DFT results

Compound & Theory & Remark & Adsorption energy referenced to the isolated gas-phase atom (negative if bound) [eV] \\
\hline
Mo monomer on a monolayer of Ir strained pseudomorphically to Ru(0001) & r²SCAN+rVV10 & this method missed its lab check on metal adatoms; the added element's arrangement is assumed & -4.751 \\
a single Ir adatom on two layers of pseudomorphic Ir on Rh(111) & PBEsol & the same calculation in r2SCAN+rVV10 missed its lab check on metal adatoms; functionals disagree on its spin; the added element's arrangement is assumed & -6.121 \\
W monomer on a monolayer of Zn strained pseudomorphically to Cu(100) & PBEsol & the same calculation in r2SCAN+rVV10 missed its lab check on metal adatoms; the adatom is metastable, as it's lower once it enters or rearranges the surface; functionals disagree on its spin; the added element's arrangement is assumed & -3.657 \\
single Ru adatom on the Mo_0.75Ir_0.25 top layer of Mo(110) & RPBE & the same calculation in r2SCAN+rVV10 missed its lab check on metal adatoms; the added element's arrangement is assumed & -5.699 \\
individual Cl atom on the (110) surface of W & PBEsol & not checked against measurements & -4.512 \\
isolated Mo adatom on F-covered Si(111) (F bound 1:1 to the top-layer Si atoms) & HSE06+D3(BJ)//r²SCAN+rVV10 & the same calculation in r2SCAN+rVV10 missed its lab check on metal adatoms; the adatom is metastable, as it's lower once it enters or rearranges the surface; D3's coefficients switch near this geometry; functionals disagree on its spin; an idealized termination & -1.937 \\
Ir adatom (single) on Ir(111), top layer Ir_3Ga in composition & PBEsol & the same calculation in r2SCAN+rVV10 missed its lab check on metal adatoms; the added element's arrangement is assumed & -6.292 \\